Simulation summary

Compound, System, Theory, Remark, "Removal energy (at the easiest site found, with any ligands taken from the surface) [eV]"
"O-modified Cl:Si₀.₅Ge₀.₅(100)-(2×1) (1.6 O adsorbed per nm², initially one Cl per dimer atom)", "removal of one surface atom as SiO(g), in-plane supercell area: 1.23 nm2", HSE06//r²SCAN+rVV10, "not checked against measurements; a rebuilt layer, which a real surface needn't reach; an upper bound; one random arrangement of the alloy", 4.61
"initially bare Al(111), after adsorbing 4.8 I per nm²", "removal of one surface atom as AlI(g), 0.83 nm² cell", rev-vdW-DF2//r²SCAN+rVV10, not checked against measurements; an upper bound, 2.15
"Si(111), with one H on each top Si atom, after adsorbing 5.2 HF per nm²", "removal of one surface atom as SiF4(g), 1.15 nm² cell", RPBE//r²SCAN+rVV10, "not checked against measurements; a rebuilt layer, which a real surface needn't reach; an upper bound", -0.34
"F-substituted rutile TiO₂(110) (initially bare, 1.7 O/nm² replaced, 2 F per O)", "removal of one surface atom as TiF4(g), in-plane supercell area: 1.15 nm2", RPBE//r²SCAN+rVV10, "not checked against measurements; a rebuilt layer, which a real surface needn't reach; an upper bound; sensitive to the slab's thickness", 3.06
H/Cu(100) with 7.9 H atoms nm⁻² adsorbed on the originally clean surface, "removal of one surface atom as CuH(g), in-plane supercell area: 1.01 nm2", r²SCAN+rVV10, "not checked against measurements; a rebuilt layer, which a real surface needn't reach; an upper bound", 4.09
"initially clean AlN(10-10) with 2.2 nm⁻² of N replaced, each by 3 F", "removal of one surface atom as AlF3(g), in-plane supercell area: 0.93 nm2", r²SCAN+rVV10, not checked against measurements; an upper bound, 7.91
"initially bare InP(110), after adsorbing 12.2 F per nm²", "removal of one surface atom as PF3(g), 1.47 nm² cell", HSE06//r²SCAN+rVV10, "not checked against measurements; a rebuilt layer, which a real surface needn't reach; an upper bound", 1.16
initially clean wurtzite ZnO(10-10) surface after adsorption of 6.0 HCl molecules per nm², "removal of one surface atom as H2O(g), in-plane supercell area: 1.34 nm2", rev-vdW-DF2//r²SCAN+rVV10, not checked against measurements; an upper bound, 1.10
"(010) surface of NiSi (indexed in Pnma with b as the shortest axis), initially clean, following adsorption of 10.6 fluorine atoms per nm²", "removal of one surface atom as Ni(g), in-plane supercell area: 1.13 nm2", r²SCAN+rVV10, "not checked against measurements; a rebuilt layer, which a real surface needn't reach; an upper bound; the starting surface has a lower form", 5.66
"α-quartz SiO2(0001) with 9.7 geminal silanols per nm², after replacing 3.5 OH per nm² by Cl", "removal of one surface atom as SiCl4(g), 1.44 nm² cell", rev-vdW-DF2//r²SCAN+rVV10, not checked against measurements; an upper bound, 7.38
initially clean TiN(100) after adsorption of 8.4 O atoms per nm², "removal of one surface atom as NO(g), in-plane supercell area: 0.71 nm2", r²SCAN+rVV10, "not checked against measurements; a rebuilt layer, which a real surface needn't reach; an upper bound; the slab may be too thin", 5.25
α-Al₂O₃(0001) (initially bare) at a coverage of 5.1 HCl/nm², "removal of one surface atom as AlCl3(g), in-plane supercell area: 1.37 nm2", RPBE//r²SCAN+rVV10, not checked against measurements; an upper bound, 4.47